{"compound": "clean AlN(10-10) surface", "system": "ordered monolayer of the alcohol C10H5F17O (R-OH → RO* + H*, R = 1H,1H,2H,2H-perfluorodecyl, H* on a surface anion), surface density 3.24 molecules per nm², 1 in each cell", "method": "rev-vdW-DF2", "remark": "not checked against measurements", "ΔE_rxn per molecule (vs uncoated surface + gas, negative if favourable) [eV]": -3.78, "monolayer formation energy per unit area from the uncoated surface and the gas (negative if favourable) [eV/nm²]": -12.3}
{"compound": "bare Pt(111)", "system": "ordered monolayer of the carboxylic acid C9H18O2 (R-COOH → RCOO* + ½ H2, R = octyl), 3.75 molecules per nm², 1 per cell", "method": "rev-vdW-DF2", "remark": "not checked against measurements", "ΔE_rxn per molecule (vs uncoated surface + gas, negative if favourable) [eV]": -0.81, "monolayer formation energy per unit area from the uncoated surface and the gas (negative if favourable) [eV/nm²]": -3.0, "work function of the bare surface [eV]": 5.99}
{"compound": "clean TiN(100) surface", "system": "ordered monolayer of the carboxylic acid C12H25NO2 (R-COOH → RCOO* + ½ H2, R = 11-aminoundecyl), surface density 4.48 molecules per nm², 2 in each cell", "method": "rev-vdW-DF2", "remark": "not checked against measurements", "ΔE_rxn per molecule (vs uncoated surface + gas, negative if favourable) [eV]": -3.24, "monolayer formation energy per unit area from the uncoated surface and the gas (negative if favourable) [eV/nm²]": -14.5, "work function of the bare surface [eV]": 3.19}
{"compound": "bare Cu(100) surface", "system": "ordered monolayer of the sulfonic acid C10H5F17O3S (R-SO3H → RSO3* + ½ H2, R = 1H,1H,2H,2H-perfluorodecyl), surface density 3.16 molecules per nm², 1 in each cell", "method": "optB88-vdW on rev-vdW-DF2 geometries", "remark": "not checked against measurements", "ΔE_rxn per molecule (vs uncoated surface + gas, negative if favourable) [eV]": -2.60}
{"compound": "bare CoSi2(111), ending in a Si-Co-Si trilayer", "system": "ordered monolayer of the thiol C12H26S (R-SH → RS* + ½ H2, R = dodecyl), surface density 5.47 molecules per nm², 2 in each cell", "method": "BEEF-vdW on rev-vdW-DF2 geometries", "remark": "not checked against measurements", "ΔE_rxn per molecule (vs uncoated surface + gas, negative if favourable) [eV]": -0.43, "work function of the bare surface [eV]": 5.36}
{"compound": "bare Rh(111) surface", "system": "ordered monolayer of the phosphonic acid C10H6F17O3P (R-PO(OH)2 → RPO3H* + ½ H2, R = 1H,1H,2H,2H-perfluorodecyl), surface density 3.22 molecules per nm², 2 in each cell", "method": "rev-vdW-DF2", "remark": "not checked against measurements", "ΔE_rxn per molecule (vs uncoated surface + gas, negative if favourable) [eV]": -1.98, "monolayer formation energy per unit area from the uncoated surface and the gas (negative if favourable) [eV/nm²]": -6.4, "work function of the bare surface [eV]": 5.46}
{"compound": "bare m-ZrO2(-111) surface", "system": "ordered monolayer of the alcohol C4H10O (R-OH → RO* + H*, R = butyl, H* on a surface anion), surface density 2.25 molecules per nm², 1 in each cell", "method": "optB88-vdW on rev-vdW-DF2 geometries", "remark": "not checked against measurements", "ΔE_rxn per molecule (vs uncoated surface + gas, negative if favourable) [eV]": -1.91}
{"compound": "bare (101)-oriented anatase TiO2 substrate", "system": "ordered monolayer of the thiol C6H5F9S (R-SH → RS* + H*, R = 1H,1H,2H,2H-perfluorohexyl, H* on a surface anion), surface density 2.07 molecules per nm², 2 in each cell", "method": "rev-vdW-DF2", "remark": "not checked against measurements; protons moved, so the layer isn't quite the equation's product", "ΔE_rxn per molecule (vs uncoated surface + gas, negative if favourable) [eV]": -1.25, "monolayer formation energy per unit area from the uncoated surface and the gas (negative if favourable) [eV/nm²]": -2.6}
{"compound": "hydrogen-terminated silicon (111) surface with a single hydrogen atom on every outermost silicon atom", "system": "ordered monolayer of the alkene C13H24 (Si-H* + R-CH=CH2 → Si-CH2CH2R*, R = undec-10-enyl), surface density 3.91 molecules per nm², 2 in each cell", "method": "rev-vdW-DF2", "remark": "not checked against measurements", "ΔE_rxn per molecule (vs uncoated surface + gas, negative if favourable) [eV]": -2.25, "monolayer formation energy per unit area from the uncoated surface and the gas (negative if favourable) [eV/nm²]": -8.8}
{"compound": "bare W(110)", "system": "ordered monolayer of the amine C6H7N (R-NH2 → RNH2*, R = phenyl), 3.54 molecules per nm², 1 per cell", "method": "BEEF-vdW on rev-vdW-DF2 geometries", "remark": "not checked against measurements; a ring has leant over, and binds through its carbons", "ΔE_rxn per molecule (vs uncoated surface + gas, negative if favourable) [eV]": -0.63}
{"compound": "clean TiC(100) surface", "system": "ordered monolayer of the carboxylic acid C5H10O2 (R-COOH → RCOO* + ½ H2, R = butyl), surface density 4.29 molecules per nm², 2 in each cell", "method": "BEEF-vdW on rev-vdW-DF2 geometries", "remark": "not checked against measurements", "ΔE_rxn per molecule (vs uncoated surface + gas, negative if favourable) [eV]": -0.98, "work function of the bare surface [eV]": 4.65}
{"compound": "clean RuAl(110) surface", "system": "ordered monolayer of the phosphonic acid C4H11O3P (R-PO(OH)2 → RPO3* + H2, R = butyl), surface density 3.99 molecules per nm², 1 in each cell", "method": "BEEF-vdW on rev-vdW-DF2 geometries", "remark": "not checked against measurements; r2SCAN+rVV10's magnetism here may be an artefact", "ΔE_rxn per molecule (vs uncoated surface + gas, negative if favourable) [eV]": -1.64, "work function of the bare surface [eV]": 4.91}